{"formula": "orthorhombic Hf2NiSi3", "sg": "Fmmm", "case": "tin substituting for silicon (site 1 of 2), 1/18 substitution", "xc": "r2SCAN+SOC", "electronic density of states near the Fermi level (within about 0.4 eV) [states/eV per atom]": 0.250}
{"formula": "trigonal Ir2BiO6", "sg": "P-31m", "case": "neutral interstitial bismuth, simulation box of 27 atoms", "xc": "HSE06", "remark": "not the ground state", "electronic density of states near the Fermi level (within about 0.4 eV) [states/eV per atom]": 0.173, "spin polarisation near the Fermi level [%]": 7.57, "net magnetic moment of the simulation cell (spin only) [μ_B]": 4.002, "maximum local spin moment [μ_B]": 0.668}
{"formula": "orthorhombic Sc5Pd2As", "sg": "Fmmm", "xc": "r2SCAN+SOC", "electronic density of states near the Fermi level (within about 0.4 eV) [states/eV per atom]": 0.814}
{"formula": "trigonal ordered NbSnS3.5Se0.5", "sg": "P3m1", "case": "neutral sulfur vacancy (site 6 of 7), simulation box of 36 atoms", "xc": "r²SCAN", "electronic density of states near the Fermi level (within about 0.4 eV) [states/eV per atom]": 0.302}
{"formula": "ZrPtSe2Te2", "sg": "P3m1", "case": "Sb substituting for Se (next to 3 Zr), 1 in 8", "xc": "r2SCAN+SOC", "electronic density of states near the Fermi level (within about 0.4 eV) [states/eV per atom]": 0.213}
{"formula": "orthorhombic Si5C7", "sg": "Pmm2", "xc": "LDA", "electronic density of states near the Fermi level (within about 0.4 eV) [states/eV per atom]": 0.109}
{"formula": "orthorhombic LaCo2AsN", "sg": "Cmcm", "xc": "r²SCAN", "electronic density of states near the Fermi level (within about 0.4 eV) [states/eV per atom]": 0.645, "spin polarisation near the Fermi level [%]": -28.76, "maximum local spin moment [μ_B]": 1.429}
{"formula": "monoclinic Hf3WO8", "sg": "P2", "case": "neutral oxygen vacancy (site 1 of 4), simulation box of 24 atoms", "xc": "r²SCAN", "electronic density of states near the Fermi level (within about 0.4 eV) [states/eV per atom]": 0.316}